Computed values

DFT (PBEsol) predicts that Al2Zn2Ti3 (space group Cmmm, #65) has a ρ of 5.12 g/cc, a signed distance to the hull of all other phases (positive above) of 3 meV per atom and a Fermi-level density of states of 0.94 per eV per atom.
r2SCAN meta-GGA gives Ruddlesden-Popper Fe2Sr3O7(001) a γ_surf of 0.64 J/m².
r2SCAN meta-GGA predicts that ordered Hf0.25Ti0.75C (space group Pm-3m, #221) has a B_0 of 253 GPa.
r2SCAN meta-GGA gives NbFeBa4O8(100) (space group Cmmm, #65) a γ_surf of 0.49 J/m².
r2SCANh predicts that ZnCuKTe2 (space group I-4m2, #119) has a magnetization M of 0.00 μB/atom.
r2SCAN meta-GGA gives Th2Si3 (space group Imm2, #44) a B_0 of 98 GPa.
r2SCAN meta-GGA gives FeLuO3(11-20) (space group P63cm, #185) an ionization potential (IP) of 5.12 eV.
r2SCAN meta-GGA predicts that PbMgO3 (space group R-3) has a magnetization M of 0.00 μB/atom.
the RPA on formation and cohesion (on r2SCAN's orbitals) predicts that Sr2AsI (space group R-3m) has a RPA formation energy of -1.67 eV/atom and an atomisation energy per atom within the random phase approximation (RPA) of 3.43 eV/atom.
r2SCAN meta-GGA gives Ni4Cu3BiO12 (space group Im-3, #204) a G of 96 GPa and a Young's modulus of elasticity of 251 GPa.
r2SCAN+rVV10 gives Y(OH)2Cl (space group P21/m) a calculated energy gap of 5.19 eV.
r2SCAN meta-GGA predicts that B2 HgCa(321) has a γ_surf of 0.75 J/m².